Calculated properties

- ZnCeGeO (space group P4/nmm): r²SCAN reflectance trough wavelength 470 nm, reflectance at the dip 21 %